Crystal & Space group & Method & Result \\
\hline
MgSb$_4$Te$_7$ & P$\bar{3}$m1 & vdW-DF3-opt2 & total magnetic moment per atom 0.00 Bohr magnetons per atom \\
Zr$_6$As$_2$O & C2/m & r2SCAN & elongation of the Wulff shape 1.11; flatness of the equilibrium crystal shape 1.049; dominant facet family's share of the equilibrium crystal shape (ECS) area 36 %; mean specific surface energy of the Wulff polyhedron 1.64 J/m²; formation energy at a particle size of 5 nm -1.085 eV atom⁻¹; Wadell sphericity of the Wulff polyhedron 0.94 \\